Calculated properties

Crystal; System; Theory; Remark; Energy of the transition state relative to the gas-phase reactant [eV]
SiF(CH3)3(ads) → SiF(CH3)2(ads) + CH3(ads) on Mo(110); -; RPBE//rev-vdW-DF2; a lower path, on which other bonds change too, may exist; 1.97
RuO2* dissociation to RuO* + O* on I/Ru(0001) with 5.9 I atoms/nm²; 1.02 nm² cell; optB88-vdW//rev-vdW-DF2; "the same calculation in rev-vdW-DF2 missed its lab check on clean surfaces' barriers; the barrier may be too high, as the path starts above the reactants' lowest state; any barrier to entering the layer is left out"; -3.65
reaction Rh(acac)(cod)* → Rh(acac)* + cod* on Rh(211) precovered with 11.2 H per nm²; 1.78 nm² cell, acac: acetylacetonate, cod: 1,5-cyclooctadiene; RPBE//rev-vdW-DF2; "a lower path may have been missed; only an estimate, as no saddle converged"; 1.89
*SiCl3N(CH3)2 → *N(CH3)2 + *SiCl3 on the Si-terminated (111) facet of C54-TiSi2; -; RPBE//rev-vdW-DF2; only an estimate, as no saddle converged; 1.97
the reaction IrCp(CO)2* → IrCp(CO)* + CO* on Ir(211); -; rev-vdW-DF2; "this method missed its lab check; it probably has a faster way to split"; -4.83
decomposition of MoF6* to MoF5* + F* over silicon-terminated tetragonal MoSi2(112) with preadsorbed hydrogen (7.3 atoms/nm²); 1.24 nm² cell; r2SCAN+rVV10//rev-vdW-DF2; "the same calculation in rev-vdW-DF2 missed its lab check on clean surfaces' barriers; the surface itself rearranges; the layer rearranges into a higher form than its reference, and a lower one may exist; the saddle is mainly another motion than the bond's breaking"; -2.32
C2H2* → CHC* + H* on Hf/N-terminated HfN(100); -; rev-vdW-DF2; this method missed its lab check; -0.87
reaction AlH2(iPr-amd)* → AlH2* + iPr-amd* on Al-terminated θ-CuAl2(001); iPr-amd: N,N'-diisopropylacetamidinate; RPBE//rev-vdW-DF2; "the barrier may be too low, as DFT didn't follow the whole path; DFT didn't follow the whole path"; 0.63